DFT results

Calculations on SrB$_2$C$_4$ (Amm2, orthorhombic) with r²SCAN yield a density of 3.03 g/cm3, a decomposition energy (negative if stable) of -32 meV/atom and a cohesive energy (E$_{coh}$) of 6.68 eV atom⁻¹.

Calculations on Sc2Ni3Be14 (R-3m) with r²SCAN yield a density of 3.46 g/cm3, a decomposition energy (negative if stable) of 5 meV/atom, a cohesive energy (E$_{coh}$) of 4.25 eV atom⁻¹ and a density of states at the Fermi level of 0.30 per eV per atom.

Calculations on LaAuGa$_2$ (Cmcm, orthorhombic) (nonmagnetic calculation) with r²SCAN+rVV10 yield a density of 9.56 g/cm3, a cohesive energy (E$_{coh}$) of 4.27 eV atom⁻¹ and a density of states at the Fermi level of 0.24 per eV per atom.

Calculations on Na$_3$Co$_2$O$_4$ (C2/c, monoclinic) with r²SCAN yield a density of 3.82 g/cm3, a decomposition energy (negative if stable) of 54 meV/atom and a cohesive energy (E$_{coh}$) of 4.10 eV atom⁻¹.

With r²SCAN, we obtain for CaCu$_4$Al$_8$ (I4/mmm, tetragonal) a density of 4.32 g/cm3, a cohesive energy (E$_{coh}$) of 3.86 eV atom⁻¹ and a density of states at the Fermi level of 0.20 per eV per atom.

With r²SCAN, we obtain for U$_3$ON$_2$ (C2/m, monoclinic) a density of 14.32 g/cm3, a decomposition energy (negative if stable) of 33 meV/atom, a cohesive energy (E$_{coh}$) of 6.70 eV atom⁻¹ and a density of states at the Fermi level of 0.71 per eV per atom.

With r²SCAN+U, we obtain for Mn$_2$CrSbO$_6$ (R3, rhombohedral) a density of 5.55 g/cm3 and a decomposition energy (negative if stable) of -2 meV/atom.

Calculations on GdPdP (Pnma, orthorhombic) with r²SCAN yield a density of 8.88 g/cm3, a decomposition energy (negative if stable) of 30 meV/atom, a cohesive energy (E$_{coh}$) of 5.16 eV atom⁻¹ and a density of states at the Fermi level of 0.04 per eV per atom.

With r²SCAN+rVV10, we obtain for BaZn$_2$As$_2$ (P4/mmm, tetragonal) a density of 5.89 g/cm3, a cohesive energy (E$_{coh}$) of 2.97 eV atom⁻¹ and a density of states at the Fermi level of 0.204 per eV per atom.

With r²SCAN, we obtain for Li$_2$MnClF$_4$ (C2/m, monoclinic) a density of 2.91 g/cm3 and a cohesive energy (E$_{coh}$) of 4.17 eV atom⁻¹.

With r²SCAN, we obtain for Ba$_2$BiSbO$_6$ (C2/m, monoclinic) a density of 7.41 g/cm3, a decomposition energy (negative if stable) of -42 meV/atom and a cohesive energy (E$_{coh}$) of 4.83 eV atom⁻¹.

With r²SCAN+U, we obtain for Cs3MnCl4 (R-3m) a density of 2.93 g/cm3 and a decomposition energy (negative if stable) of 148 meV/atom.

With PBE, we obtain for Np$_3$Ru$_2$Bi (P4/mmm, tetragonal) a density of 14.05 g/cm3, a decomposition energy (negative if stable) of 81 meV/atom, a cohesive energy (E$_{coh}$) of 5.23 eV atom⁻¹ and a density of states at the Fermi level of 2.05 per eV per atom.

Calculations on RbTlS (C2/m, monoclinic) with PBEsol yield a density of 5.19 g/cm3.

With r²SCAN+rVV10, we obtain for LaIrSi (P4/nmm, tetragonal) a density of 9.23 g/cm3, a decomposition energy (negative if stable) of 71 meV/atom, a cohesive energy (E$_{coh}$) of 6.55 eV atom⁻¹ and a density of states at the Fermi level of 0.15 per eV per atom.

Calculations on Cs2CoS2 (Ibam) with r²SCAN yield a density of 4.07 g/cm3, a decomposition energy (negative if stable) of -44 meV/atom and a cohesive energy (E$_{coh}$) of 3.45 eV atom⁻¹.